First-principles data

orthorhombic Os3O6Br5Cl (Fmm2) by rev-vdW-DF2 -> electronic DOS in a window of about ±0.4 eV centered on the Fermi energy 0.684 states/eV per atom